B-doped Pd Σ11(113) grain boundary by VASP (PBEsol) => boundary energy 0.078 J/m², segregation energy -0.681 eV per solute, segregation energy of the least bound solute -0.681 eV, boundary expansion 0.261 Å
Ir Σ5(310) with B by VASP (PBEsol) => boundary energy 0.545 J/m², segregation energy -1.90 eV per solute, segregation energy of the least bound solute -1.90 eV, boundary expansion 0.558 Å
Σ5(310) symmetric tilt grain boundary of Al with segregated Ca and Cu by our DFT code (PBE) => boundary energy -0.565 J/m², segregation energy -0.847 eV per solute, boundary expansion 1.68 Å
Σ5(310) symmetric tilt grain boundary of Ta with segregated B and Be by our DFT code (PBE) => boundary energy -1.07 J/m², embrittling potency -1.52 eV per solute, boundary expansion 0.497 Å
Pd Σ11(113) with Cu and Sb by our DFT code (PBE) => boundary energy 0.187 J/m², embrittling potency 0.203 eV per solute, boundary expansion 0.970 Å
Ta Σ5(310) boundary decorated with two B atoms by VASP (PBEsol) => boundary energy -1.49 J/m², work of separation 5.51 J/m², embrittling potency -1.96 eV per solute
Al Σ11(113) grain boundary co-doped with C and N by VASP (PBEsol) => boundary energy -0.187 J/m², segregation energy -0.429 eV per solute, boundary expansion 0.394 Å
Mo Σ5(310) boundary decorated with two B atoms by our DFT code (PBE) => boundary energy -1.88 J/m², work of separation 5.45 J/m², boundary expansion 0.477 Å
Σ5(310) symmetric tilt grain boundary of Co with segregated B and Ta by VASP (PBEsol) => boundary energy -0.979 J/m², work of separation 6.02 J/m², boundary expansion 1.11 Å
Ag Σ5(310) with B by VASP (PBEsol) => boundary energy 0.421 J/m², work of separation 2.07 J/m², segregation energy of the least bound solute -0.353 eV, boundary expansion 0.597 Å
Ta-doped Ni Σ5(100) twist grain boundary by our DFT code (PBE) => boundary energy 0.804 J/m², segregation energy -0.582 eV per solute, embrittling potency -0.333 eV per solute, segregation energy of the least bound solute -0.582 eV
Zr-doped Ag Σ11(113) grain boundary by VASP (PBEsol) => boundary energy 0.222 J/m², work of separation 2.20 J/m², segregation energy of the least bound solute -0.076 eV, boundary expansion 0.586 Å
Σ5(310) symmetric tilt grain boundary of Au with segregated Bi and S by DFT-PBE => boundary energy -0.672 J/m², work of separation 0.681 J/m², segregation energy of the least bound solute -0.713 eV, boundary expansion 2.47 Å
Mo Σ3(112) GB + Os by DFT-PBE => boundary energy 0.268 J/m², embrittling potency -0.046 eV per solute, segregation energy of the least bound solute -0.491 eV, boundary expansion 0.685 Å
B-doped Pt Σ11(113) grain boundary by DFT-PBE => boundary energy 0.055 J/m², segregation energy of the least bound solute -0.673 eV, boundary expansion 0.307 Å
Σ7(21-30) zirconium bicrystal with two Pt impurity atoms at the interface by VASP (PBEsol) => boundary energy -0.508 J/m², segregation energy -1.39 eV per solute, boundary expansion 0.582 Å